Simulation summary

| formula | symmetry | system | functional | nuclear quadrupole coupling constant CQ of ⁷³Ge [MHz] | integrated spin magnetization in the atom's Voronoi volume [electrons] |
|---|---|---|---|---|---|
| rutile GeO2 | P42/mnm | Hg on Ge's site, charge -1, spin 1/2, about D2h symmetry, nucleus: Ge with 6 O at 1.85 to 1.90 Å, 3.45 Å from the atom with the most spin, mean of 4 alike | PBEsol on HSE06 geometries | 10.7 | 0.001 |